Simulation summary

According to r²SCAN, Pb4Sn2Se5Te (space group No. 156) has a theoretical direct gap E_g,dir of 0.186 eV. At the r2SCAN-L level, ordered Mg0.5Cd0.5Se (space group No. 38) shows a theoretical direct gap E_g,dir of 1.717 eV.